Computed values

Formula	System	Method	Remark	Reactive adsorption energy from the gas (negative if exothermic) [eV]
MgCp2 adsorbed on bare RuAl(110)	coverage 1.00 per nm², reacted: split into MgC5H5 (on Al and Ru) and C5H5 (on Ru), 5 Mg-C bonds opened	rev-vdW-DF2	the same calculation in r2SCAN+rVV10 missed its lab check; other products may be lower	-2.70
hexafluoroacetylacetone (enol) adsorbed on Si(111), with one H on each top Si atom	coverage 0.87 per nm², reacted: C5H3O2F6 (with H from the surface, on Si)	HSE06-D3//r²SCAN+rVV10	not checked against measurements; other products may be lower	-1.69
AlMe3 adsorbed on fluorinated wurtzite ZnO(0001), with 5.6 bridging F per nm²	coverage 0.92 per nm², reacted: split into AlC2H6 (on F and Zn) and CH3 (on Zn), 1 Al-C bond opened	r²SCAN+rVV10	not checked against measurements; the slab has an unscreened polarization field; counts from the monomer, though the vapour can be largely dimers; other products may be lower	-3.16
SiCl<sub>4</sub> adsorbed on GaN(10-10) with one OH on each top Ga and one H on each top N	coverage 1.01 per nm², reacted: split into SiOHCl3 (with OH from the surface, unbound) and Cl (on Ga), 1 Si-Cl bond opened	rev-vdW-DF2//r²SCAN+rVV10	not checked against measurements; other products may be lower	-1.53
hexafluorobutadiene adsorbed on hydroxylated bixbyite Y2O3(111), with 3.1 bridging OH per nm²	coverage 0.52 per nm², reacted: split into C4F5 (on O and Y) and F (on Y), 1 C-F bond opened	rev-vdW-DF2//r²SCAN+rVV10	not checked against measurements; other products may be lower	-3.61
ClF3 adsorbed on Ir(111), with a quarter layer of O in fcc hollows (2×2)	coverage 0.98 per nm², reacted: split into Cl (on Ir) and 3 × F (on Ir), 3 Cl-F bonds opened	rev-vdW-DF2	not checked against measurements; other products may be lower	-6.47
B<sub>2</sub>H<sub>6</sub> on the clean Ti-terminated TiN(111) surface	coverage 1.08 per nm², reacted: split into 2 × BH2 (on Ti) and 2 × H (on Ti), 4 B-H bonds opened	rev-vdW-DF2	the same calculation in r2SCAN+rVV10 missed its lab check; may include a change of the slab's magnetic state	-5.59
O<sub>3</sub> adsorbed on Ge(100)-(2×1) with one OH and one H per dimer, all OH on the same side of the row	coverage 0.78 per nm², reacted: split into O (on Ge) and O2 (on Ge), 1 O-O bond opened	HSE06-D3//r²SCAN+rVV10	not checked against measurements; other products may be lower	-5.70